Within PBEsol ΔSCF on r²SCAN+rVV10 geometries, a surface Cu atom (bonded to 9 Cu, and to C of the adsorbate; 0.4 Å above the adsorbate-free surface's top heavy atom) beside intact adsorbed 1,3-dimethylimidazol-2-ylidene on bare (111)-oriented copper surface (1.14 nm⁻² coverage) (remark: its lab check passed, but had no case like this) is found to have a core-level Cu 2p3/2 binding energy (from the Fermi level, calibrated to one measured line) of 932.82 eV and a core-level Cu 2p3/2 binding-energy shift (relative to the substrate's own line) of 0.01 eV.